Task: estimate the PBEsol ΔSCF on r2SCAN+rVV10 geometries result for a surface O atom (bonded to H and Al, and to Al of the adsorbate; donating an H bond to O; 0.2 Å above the adsorbate-free surface's top heavy atom) beside the adsorbed product of the step O-AlMe2* + H2O2 → O-AlMe(OMe)* + H2O (earlier: AlMe3 monomer binds at O-H and loses Me as CH4) on hydroxylated α-Al2O3(0001), with 15.3 bridging OH per nm² (coverage 0.73 per nm²) (remark: its lab check passed, but had no case like this; the product may have lower forms).
Answer: EB(O 1s) (adsorbate-free surface E_vac = 0, calibrated to one experimental line) 536.17 eV and EB(O 1s) − EB(substrate O 1s) 1.83 eV

Q: What does r2SCAN ΔSCF on r2SCAN+rVV10 geometries give for a surface O atom (bonded to 3 Hf, and to Ga of the adsorbate; 1.4 Å below the adsorbate-free surface's top heavy atom) beside the adsorbed product of the step O-H* + Ga(NMe2)3 → O-Ga(NMe2)2* + HNMe2 on hydroxylated (-111) face of monoclinic-phase HfO2 bearing 2.3 terminal and 2.3 bridging OH groups per square nanometer (adsorbate coverage of 0.76 per nm²) (remark: its lab check passed, but had no case like this; the product may have lower forms)?
A: The EB(O 1s) (adsorbate-free surface E_vac = 0, calibrated to one experimental line) is 535.23 eV, the EB(O 1s) − EB(substrate O 1s) is 0.03 eV, the initial-state contribution to the substrate-referenced oxygen 1s binding-energy shift is -0.12 eV and the final-state component of the O 1s CLS (referenced to the substrate line) is 0.15 eV.

Q: What does HSE06 ΔSCF on r2SCAN+rVV10 geometries give for a surface O atom (bonded to Si, and to Ti of the adsorbate; 0.5 Å below the adsorbate-free surface's top heavy atom; one of 2 alike) beside the adsorbed product of the step O-H* + O-TiI3* → (O)2TiI2* + HI (earlier: TiI4 binds at O-H and loses I as HI) on amorphous SiO2 with 4.1 OH per nm² (coverage 0.69 per nm²) (remark: its lab check passed, but had no case like this; one small patch, and a learned potential made the glass; the surface is metastable, as it has a lower form; the product may have lower forms)?
A: The EB(O 1s) (adsorbate-free surface E_vac = 0, calibrated to one experimental line) is 537.33 eV and the EB(O 1s) − EB(substrate O 1s) is -0.84 eV.

Q: What does PBEsol ΔSCF on r2SCAN+rVV10 geometries give for a surface O atom (bonded to Ga, and to Zr of the adsorbate; 1.1 Å above the adsorbate-free surface's top heavy atom) beside reacted ZrCl4 (split into Cl3Zr (on Ga and O) and Cl (on Ga)) on clean β-Ga2O3(010) surface (adsorbate coverage of 0.73 per nm²) (remark: its lab check passed, but had no case like this; the surface is metastable, as it has a lower form; other products may be lower)?
A: The EB(O 1s) (adsorbate-free surface E_vac = 0, calibrated to one experimental line) is 535.80 eV and the EB(O 1s) − EB(substrate O 1s) is -0.62 eV.